Sr3Sc2O5I2 (space group #199) by r²SCAN+rVV10 → net spin moment 0.00 μ_B/atom
CaIrSb (space group F-43m) by r2SCAN meta-GGA → net spin moment 0.00 μ_B/atom
Ca2H2(CN2) (space group #164) by r²SCAN+rVV10 → net spin moment 0.00 μ_B/atom
GdWH8 (space group #107) by r2SCAN meta-GGA → net spin moment 0.80 μ_B/atom
BiSBr (space group Pmmn) by HSE06+D3 → net spin moment 0.00 μ_B/atom
Ag2PtO3 (space group C2/m) by HSE06 hybrid DFT → net spin moment 0.00 μ_B/atom
potassium metatitanate (space group #36) by r2SCAN meta-GGA → net spin moment 0.00 μ_B/atom
CsGaH4 (space group #216) by r2SCAN meta-GGA → net spin moment 0.00 μ_B/atom
rock-salt ScSe (space group Fm-3m) by r2SCAN meta-GGA → net spin moment 0.00 μ_B/atom
TlVTeO5 (space group #9) by r²SCAN+rVV10 → net spin moment 0.00 μ_B/atom
silver niobium oxide (space group #148) by r²SCAN+rVV10 → net spin moment 0.00 μ_B/atom
NaNbS3 (space group Pna21) by r²SCAN+rVV10 → net spin moment 0.00 μ_B/atom